Relaxed structures from a DFT study of interstitial Cu at the P core of the Lomer edge dislocation in InP (F-43m)

They can include metastable forms and reference structures, such as a clean host or a free molecule. Learned potentials proposed many of the starting structures, and made any amorphous part.

The defect in the dipole's cell (CuIn280P280, charge +1), relaxed in r2SCAN:
561
Lattice="20.6708 -20.9767 -2.0937 20.6722 20.9767 2.0832 0 0 16.707" pbc="T T T"
In 20.707 -18.765 -0.005
P 22.864 -17.26 -0.006
P 18.734 -17.21 -0.005
In 21.268 -12.778 -0.006
In 25.405 -12.808 -0.006
In 17.212 -12.649 -0.004
In 13.14 -12.442 -0.006
P 27.562 -11.351 -0.005
P 23.354 -11.267 -0.004
P 19.288 -11.204 -0.004
P 11.03 -11.092 -0.004
P 15.242 -11.092 -0.008
In 8.954 -6.915 -0.002
In 13.093 -6.917 -0.001
In 17.18 -6.841 0.005
In 21.225 -6.759 -0.002
In 25.381 -6.748 -0.003
In 29.597 -6.654 -0.007
In 33.814 -6.651 -0.008
P 11.026 -5.533 -0.003
P 6.936 -5.433 -0.002
P 15.114 -5.432 0.001
P 19.138 -5.254 0.035
P 23.254 -5.239 0.007
P 27.428 -5.177 -0.005
P 35.978 -5.174 -0.009
P 31.702 -5.059 -0.008
In 9.643 -1.227 -0.001
In 12.379 -1.22 0.002
In 1.57 -0.768 0
In 5.722 -0.848 -0.001
In 16.287 -0.83 0.015
In 20.443 -0.731 0.02
In 24.694 -0.737 -0.004
In 38.706 -0.735 -0.01
In 28.977 -0.645 -0.007
In 34.426 -0.645 -0.008
P 20.233 -20.209 2.083
In 23.128 -15.787 2.082
In 19.007 -15.745 2.083
P 21.115 -14.252 2.082
P 25.285 -14.315 2.082
P 17.123 -14.081 2.084
In 19.301 -9.761 2.085
In 23.374 -9.767 2.084
In 27.56 -9.802 2.083
In 11.025 -9.69 2.086
In 15.219 -9.698 2.086
P 8.927 -8.321 2.086
P 13.127 -8.323 2.085
P 17.276 -8.26 2.089
P 25.461 -8.261 2.086
P 21.322 -8.227 2.088
P 29.629 -8.206 2.082
In 11.023 -4.126 2.087
In 7.063 -4.017 2.087
In 14.974 -4.014 2.09
In 18.889 -3.757 2.102
In 23.025 -3.737 2.084
In 27.275 -3.662 2.082
In 36.132 -3.662 2.08
In 31.705 -3.509 2.081
P 9.072 -2.578 2.087
P 12.971 -2.572 2.086
P 5.256 -2.28 2.087
P 16.783 -2.274 2.087
P 20.879 -2.222 2.075
P 25.053 -2.207 2.083
P 38.345 -2.206 2.079
P 29.371 -2.113 2.081
P 34.029 -2.114 2.08
In 8.503 2.006 2.087
In 13.528 2.019 2.09
In 4.214 2.18 2.088
In 17.828 2.195 2.092
In 22.013 2.214 2.082
In 26.111 2.253 2.083
In 37.289 2.251 2.079
In 29.924 2.763 2.081
In 33.476 2.761 2.08
P 11.023 3.211 2.087
P 6.462 3.611 2.087
P 15.581 3.616 2.086
P 19.858 3.717 2.083
P 23.989 3.762 2.08
P 27.816 4.074 2.081
P 35.583 4.073 2.079
P 31.701 4.476 2.079
In 8.952 8.008 2.087
In 13.105 8.015 2.087
In 17.325 8.178 2.086
In 21.46 8.207 2.085
In 25.515 8.334 2.084
In 29.592 8.532 2.08
P 11.027 9.608 2.087
P 15.167 9.631 2.085
P 19.374 9.716 2.085
P 23.439 9.776 2.083
P 27.491 9.881 2.082
In 25.531 14.145 2.082
In 17.365 14.242 2.085
In 21.519 14.237 2.083
P 23.594 15.749 2.083
P 19.483 15.752 2.084
In 20.707 -18.764 4.171
P 22.863 -17.26 4.171
P 18.733 -17.21 4.172
In 21.268 -12.779 4.171
In 25.404 -12.808 4.17
In 17.212 -12.65 4.172
In 13.134 -12.449 4.173
P 27.561 -11.352 4.17
P 23.354 -11.268 4.17
P 19.289 -11.206 4.172
P 11.027 -11.094 4.174
P 15.236 -11.101 4.173
In 8.953 -6.916 4.175
In 13.092 -6.918 4.173
In 17.186 -6.834 4.173
In 21.209 -6.743 4.171
In 25.367 -6.736 4.17
In 29.593 -6.651 4.169
In 33.812 -6.65 4.168
P 11.025 -5.534 4.174
P 6.935 -5.434 4.175
P 15.113 -5.435 4.173
P 19.129 -5.233 4.172
P 23.241 -5.224 4.171
P 27.422 -5.175 4.17
P 35.977 -5.174 4.168
P 31.7 -5.059 4.169
In 9.649 -1.225 4.174
In 12.387 -1.222 4.174
In 1.57 -0.768 4.176
In 5.723 -0.848 4.175
In 16.308 -0.836 4.173
In 20.474 -0.759 4.172
In 24.693 -0.732 4.171
In 38.705 -0.735 4.167
In 28.977 -0.644 4.17
In 34.426 -0.645 4.168
P 7.935 0.616 4.175
P 14.103 0.623 4.173
P 3.755 0.736 4.176
P 18.288 0.738 4.172
P 22.487 0.766 4.171
P 26.705 0.83 4.17
P 36.692 0.83 4.167
P 30.582 1.381 4.169
P 32.816 1.379 4.169
In 11.025 4.808 4.174
In 6.658 5.101 4.175
In 15.392 5.111 4.173
In 19.596 5.197 4.172
In 23.716 5.23 4.171
In 27.704 5.51 4.169
In 35.695 5.508 4.168
In 31.701 5.831 4.167
P 8.925 6.443 4.175
P 13.127 6.447 4.174
P 17.439 6.666 4.173
P 21.61 6.726 4.171
P 25.601 6.893 4.17
P 29.595 7.139 4.168
P 33.806 7.14 4.165
In 11.031 11.17 4.175
In 15.174 11.182 4.173
In 19.358 11.22 4.172
In 23.425 11.225 4.17
In 27.503 11.286 4.17
P 17.269 12.722 4.173
P 25.449 12.724 4.17
P 13.1 12.772 4.174
P 21.406 12.758 4.171
In 19.704 17.238 4.172
In 23.82 17.211 4.171
P 21.838 18.756 4.171
In 18.889 -3.756 6.241
P 20.233 -20.209 6.26
In 23.128 -15.787 6.259
In 19.007 -15.745 6.26
P 21.116 -14.251 6.26
P 25.285 -14.315 6.258
P 17.123 -14.081 6.261
In 19.301 -9.761 6.259
In 23.375 -9.767 6.257
In 27.56 -9.802 6.256
In 11.025 -9.69 6.262
In 15.218 -9.698 6.259
P 8.926 -8.322 6.263
P 13.126 -8.323 6.261
P 17.276 -8.261 6.256
P 25.461 -8.261 6.254
P 21.322 -8.227 6.254
P 29.629 -8.206 6.257
In 11.023 -4.126 6.261
In 7.064 -4.017 6.263
In 14.975 -4.015 6.257
In 23.025 -3.737 6.258
In 27.274 -3.662 6.257
In 36.131 -3.662 6.256
In 31.705 -3.509 6.257
P 9.072 -2.578 6.261
P 12.972 -2.572 6.262
P 5.256 -2.28 6.264
P 16.783 -2.274 6.258
P 20.879 -2.221 6.268
P 25.052 -2.207 6.258
P 38.345 -2.206 6.255
P 29.371 -2.113 6.258
P 34.029 -2.114 6.256
In 8.503 2.006 6.263
In 13.529 2.019 6.257
In 4.214 2.18 6.264
In 17.828 2.195 6.251
In 22.013 2.213 6.261
In 26.111 2.254 6.258
In 37.288 2.252 6.255
In 29.925 2.765 6.257
In 33.476 2.762 6.257
P 11.023 3.211 6.261
P 6.462 3.611 6.263
P 15.582 3.616 6.26
P 19.858 3.718 6.261
P 23.988 3.762 6.262
P 27.816 4.075 6.258
P 35.583 4.074 6.256
P 31.701 4.478 6.257
In 8.952 8.008 6.263
In 13.105 8.015 6.261
In 17.324 8.178 6.259
In 21.459 8.207 6.258
In 25.514 8.333 6.256
In 29.589 8.531 6.258
P 11.027 9.608 6.262
P 15.166 9.631 6.261
P 19.374 9.716 6.26
P 23.438 9.776 6.258
P 27.49 9.88 6.257
In 25.53 14.145 6.258
In 17.364 14.242 6.261
In 21.519 14.237 6.26
P 23.593 15.749 6.26
P 19.483 15.752 6.26
In 20.707 -18.765 8.348
P 22.864 -17.26 8.348
P 18.734 -17.21 8.348
In 21.268 -12.778 8.348
In 25.405 -12.809 8.346
In 17.212 -12.649 8.349
P 27.562 -11.351 8.345
P 23.354 -11.267 8.345
P 19.288 -11.204 8.348
In 13.093 -6.917 8.348
In 17.181 -6.841 8.34
In 21.224 -6.759 8.344
In 25.381 -6.748 8.343
In 29.598 -6.654 8.345
In 33.814 -6.651 8.345
P 15.114 -5.432 8.346
P 19.138 -5.254 8.307
P 23.254 -5.239 8.336
P 27.428 -5.177 8.344
P 35.978 -5.174 8.345
P 31.703 -5.059 8.345
In 9.644 -1.226 8.349
In 12.38 -1.22 8.346
In 16.287 -0.83 8.331
In 20.442 -0.733 8.325
In 24.695 -0.736 8.345
In 38.706 -0.735 8.343
In 28.977 -0.644 8.345
In 34.426 -0.645 8.344
P 14.092 0.627 8.347
P 26.702 0.83 8.348
P 36.692 0.83 8.343
P 30.582 1.381 8.345
P 32.815 1.379 8.345
In 11.026 4.806 8.35
In 15.388 5.116 8.343
In 19.595 5.203 8.343
In 23.721 5.243 8.343
In 27.704 5.511 8.346
In 35.695 5.508 8.345
In 31.702 5.831 8.347
P 13.124 6.449 8.348
P 17.437 6.669 8.348
P 21.61 6.73 8.347
P 25.606 6.9 8.345
P 29.596 7.139 8.347
P 33.807 7.141 8.348
In 15.174 11.182 8.349
In 19.358 11.219 8.348
In 23.425 11.223 8.347
In 27.502 11.284 8.346
P 17.27 12.722 8.349
P 25.449 12.723 8.347
P 21.407 12.758 8.348
In 19.704 17.238 8.349
In 23.82 17.211 8.348
P 21.838 18.756 8.348
In 13.14 -12.442 8.353
P 11.03 -11.092 8.352
P 15.242 -11.092 8.354
In 8.954 -6.916 8.351
P 11.026 -5.533 8.35
P 6.936 -5.434 8.351
In 1.57 -0.768 8.353
In 5.722 -0.848 8.352
P 7.933 0.618 8.351
P 3.754 0.737 8.353
P 18.264 0.748 8.352
P 22.477 0.757 8.359
In 6.659 5.101 8.352
P 8.925 6.442 8.351
In 11.031 11.17 8.35
P 13.1 12.772 8.35
In 18.832 -3.764 10.324
P 20.234 -20.209 10.437
In 23.129 -15.787 10.436
In 19.007 -15.746 10.437
P 21.116 -14.252 10.436
P 25.286 -14.314 10.435
P 17.124 -14.082 10.437
In 19.304 -9.764 10.438
In 23.381 -9.772 10.434
In 27.564 -9.805 10.434
In 11.03 -9.688 10.44
In 15.23 -9.687 10.441
P 8.93 -8.321 10.44
P 13.133 -8.319 10.439
P 25.466 -8.264 10.432
P 17.292 -8.242 10.441
P 21.326 -8.232 10.431
P 29.632 -8.207 10.434
In 11.021 -4.126 10.438
In 7.063 -4.017 10.44
In 14.963 -4.011 10.426
In 23.07 -3.767 10.423
In 27.289 -3.668 10.434
In 36.133 -3.662 10.433
In 31.709 -3.509 10.434
P 9.072 -2.577 10.438
P 12.966 -2.566 10.438
P 5.256 -2.28 10.441
P 16.767 -2.261 10.423
P 25.068 -2.209 10.433
P 38.346 -2.206 10.432
P 29.377 -2.112 10.434
P 34.031 -2.114 10.433
In 8.503 2.005 10.44
In 13.528 2.017 10.437
In 4.214 2.18 10.441
In 17.812 2.223 10.421
In 22.018 2.242 10.422
In 26.111 2.255 10.434
In 37.289 2.251 10.432
In 29.925 2.763 10.434
In 33.476 2.76 10.434
P 11.023 3.21 10.439
P 6.462 3.611 10.44
P 15.57 3.627 10.435
P 19.854 3.727 10.435
P 23.998 3.777 10.432
P 27.817 4.074 10.435
P 35.583 4.073 10.433
P 31.701 4.476 10.435
In 8.952 8.008 10.439
In 13.105 8.015 10.437
In 17.324 8.179 10.436
In 21.459 8.208 10.436
In 25.515 8.334 10.435
In 29.592 8.533 10.435
P 11.027 9.608 10.438
P 15.166 9.631 10.438
P 19.374 9.716 10.437
P 23.439 9.776 10.435
P 27.491 9.881 10.435
In 25.531 14.145 10.435
In 17.365 14.242 10.438
In 21.519 14.236 10.437
P 23.594 15.748 10.436
P 19.484 15.752 10.437
P 20.913 -2.231 10.458
In 20.708 -18.765 12.525
P 22.864 -17.26 12.524
P 18.734 -17.21 12.525
In 21.27 -12.78 12.525
In 25.406 -12.809 12.524
In 17.212 -12.651 12.526
In 13.139 -12.443 12.527
P 27.563 -11.352 12.523
P 23.356 -11.268 12.524
P 19.29 -11.206 12.526
P 11.03 -11.092 12.528
P 15.243 -11.094 12.526
In 8.956 -6.915 12.528
In 13.097 -6.914 12.527
In 17.163 -6.827 12.527
In 21.223 -6.776 12.524
In 25.389 -6.753 12.524
In 29.601 -6.656 12.523
In 33.815 -6.652 12.522
P 11.028 -5.532 12.528
P 6.938 -5.434 12.528
P 15.111 -5.411 12.526
P 19.155 -5.205 12.527
P 23.256 -5.247 12.524
P 27.432 -5.179 12.523
P 35.979 -5.174 12.521
P 31.704 -5.059 12.522
Cu 20.411 -3.225 12.526
In 9.644 -1.226 12.527
In 12.381 -1.218 12.528
In 1.571 -0.768 12.53
In 5.722 -0.848 12.529
In 16.3 -0.843 12.525
In 24.707 -0.748 12.524
In 38.706 -0.735 12.52
In 20.447 -0.57 12.525
In 28.979 -0.645 12.523
In 34.427 -0.645 12.522
P 7.933 0.618 12.528
P 14.102 0.623 12.527
P 3.754 0.737 12.53
P 18.234 0.786 12.526
P 22.524 0.808 12.524
P 26.704 0.83 12.524
P 36.693 0.829 12.521
P 30.583 1.381 12.523
P 32.816 1.378 12.522
In 11.025 4.807 12.527
In 6.659 5.102 12.528
In 15.388 5.118 12.526
In 19.593 5.205 12.525
In 23.719 5.242 12.524
In 27.704 5.511 12.523
In 35.696 5.507 12.522
In 31.702 5.831 12.523
P 8.925 6.443 12.528
P 13.123 6.45 12.527
P 17.437 6.67 12.526
P 21.61 6.73 12.525
P 25.605 6.899 12.524
P 29.596 7.139 12.523
P 33.807 7.14 12.523
In 11.033 11.169 12.527
In 15.175 11.182 12.527
In 19.359 11.219 12.526
In 23.426 11.224 12.524
In 27.505 11.286 12.524
P 17.27 12.722 12.526
P 25.45 12.723 12.524
P 13.101 12.771 12.527
P 21.407 12.758 12.525
In 19.705 17.238 12.525
In 23.821 17.211 12.524
P 21.838 18.756 12.525
P 20.234 -20.209 14.613
In 23.129 -15.787 14.613
In 19.008 -15.746 14.614
P 21.116 -14.252 14.614
P 25.286 -14.314 14.613
P 17.124 -14.082 14.615
In 19.304 -9.765 14.613
In 23.381 -9.772 14.613
In 27.564 -9.805 14.613
In 11.03 -9.688 14.615
In 15.229 -9.687 14.611
P 8.929 -8.321 14.617
P 13.133 -8.319 14.615
P 25.466 -8.264 14.615
P 17.292 -8.242 14.612
P 21.326 -8.232 14.618
P 29.632 -8.207 14.612
In 11.02 -4.126 14.617
In 7.063 -4.017 14.616
In 14.962 -4.013 14.627
In 23.069 -3.769 14.625
In 27.288 -3.669 14.613
In 36.133 -3.662 14.61
In 31.709 -3.509 14.611
P 9.071 -2.577 14.616
P 12.965 -2.566 14.617
P 5.256 -2.28 14.617
P 16.763 -2.26 14.629
P 20.913 -2.23 14.593
P 25.067 -2.21 14.615
P 38.345 -2.206 14.609
P 29.377 -2.113 14.612
P 34.031 -2.114 14.61
In 8.503 2.005 14.617
In 13.528 2.017 14.616
In 4.214 2.18 14.618
In 17.812 2.223 14.63
In 22.018 2.242 14.626
In 26.111 2.255 14.614
In 37.289 2.251 14.609
In 29.925 2.764 14.611
In 33.476 2.76 14.611
P 11.023 3.211 14.616
P 6.462 3.612 14.617
P 15.57 3.627 14.618
P 19.854 3.727 14.615
P 23.999 3.778 14.617
P 27.817 4.074 14.611
P 35.583 4.073 14.61
P 31.702 4.476 14.611
In 8.953 8.007 14.617
In 13.106 8.015 14.617
In 17.324 8.179 14.616
In 21.46 8.208 14.614
In 25.515 8.334 14.613
In 29.592 8.533 14.611
P 11.028 9.608 14.616
P 15.166 9.631 14.615
P 19.374 9.716 14.615
P 23.439 9.776 14.613
P 27.492 9.881 14.612
In 25.532 14.144 14.612
In 17.366 14.242 14.615
In 21.52 14.236 14.614
P 23.595 15.748 14.613
P 19.484 15.752 14.614
In 18.831 -3.758 14.731
P 7.933 0.618 16.706
P 14.092 0.628 16.707
P 3.754 0.737 16.707
P 18.264 0.748 16.699
P 22.479 0.758 16.69
P 26.702 0.829 16.701
P 36.692 0.829 16.697
P 30.582 1.38 16.699
P 32.815 1.378 16.699
In 11.026 4.806 16.705
In 6.659 5.102 16.706
In 15.388 5.116 16.71
In 19.595 5.203 16.708
In 23.721 5.243 16.707
In 27.705 5.511 16.7
In 35.696 5.507 16.698
In 31.702 5.831 16.699
P 8.925 6.443 16.705
P 13.124 6.45 16.706
P 17.437 6.669 16.704
P 21.61 6.73 16.703
P 25.607 6.9 16.702
P 29.597 7.139 16.699
P 33.808 7.14 16.697
In 11.033 11.169 16.705
In 15.175 11.182 16.704
In 19.359 11.219 16.703
In 23.426 11.224 16.701
In 27.504 11.285 16.701
P 17.271 12.722 16.703
P 25.45 12.723 16.701
P 13.102 12.772 16.704
P 21.408 12.758 16.702
In 19.705 17.238 16.702
In 23.82 17.211 16.701
P 21.838 18.756 16.701
